Q: What does LAK on r2SCAN geometries give for an H atom (of a hydroxyl; nearest O at 0.983 and 1.71 Å; its O has Ga at 1.92 Å (which has 5 O), Zn at 1.98 Å (5 O)) at interstitial H (charge -1; as a hydroxyl; nearest metals Ga at 2.4 Å, Ga at 2.4 Å, Zn at 2.6 Å, Zn at 3.1 Å and Zn at 3.1 Å) in a-InGaZnO$_{4}$ (remark: such values missed their lab check, which had only other elements; a learned potential made the glass; metals trap two of the electrons, and in HSE06 such forms are almost never as stable as charge +1; includes a lasting rearrangement of the glass)?
A: The C_Q(²H) is 0.227 MHz and the EFG asymmetry parameter η is 0.08.

Q: What does LAK on r2SCAN geometries give for an H atom (of a hydroxyl; nearest O at 0.985 and 2.14 Å; its O has Ga at 2.01 Å (which has 5 O), Zn at 2.14 Å (4 O), In at 2.33 Å (6 O)) at interstitial H (charge +1; as a hydroxyl; nearest metals Ga at 2.5 Å, Zn at 2.7 Å, In at 2.8 Å, Ga at 3.4 Å and Ga at 3.4 Å) in amorphous In-Ga-Zn-O (In:Ga:Zn = 1:3:2) (remark: such values missed their lab check, which had only other elements; a learned potential made the glass)?
A: The C_Q(²H) is 0.242 MHz and the EFG asymmetry parameter η is 0.03.